Compound	System	Functional	Remark	Segregation energy relative to a substitutional site in bulk HfO2 (negative = favorable segregation) [eV]
Ti substituting for Hf at the (011) twin boundary in monoclinic HfO2	substituting for Hf 3.6 Å from the boundary plane, charge 0, one solute atom per 1.13 nm²	r²SCAN	not checked against measurements	0.13